bismuth cobaltite (#161) (+2% (0001) biaxial strain) was studied in MACE-MPA-0 (machine-learned potential) (remark: doubtful: it relaxed to a cell whose proportions differ from the given one's by over 8%), where its volume per atom equals 13.1 Å3/atom.